DFT results

compound & functional & remark & result \\
\hline
amorphous Si46Al35Ca19 oxynitride with 32% N & r2SCAN+rVV10 & a learned potential made the glass & density ρ 2.827 g/cm3; elastic modulus 115.650 GPa; mean number of nearest neighbours around a cation 4.538; mean bond distance 1.935 Å; energy of formation from the elements -2.483 eV per atom \\
amorphous Zr50Ti33Bi17 oxide & r2SCAN+rVV10 & a learned potential made the glass & density ρ 5.76 g/cm3 \\